Computed values

Compound	Case	Theory	Remark	Transition level below conduction band (+1/-1) [eV]
Cl on O's site in amorphous InGaZnO4	at an O site originally bonded to Ga at 1.92 Å, Zn at 1.94 Å, Zn at 1.99 Å, Zn at 2.06 Å	DD-PBE0	a learned potential made the glass; not checked against measurements; one site in one model	-0.80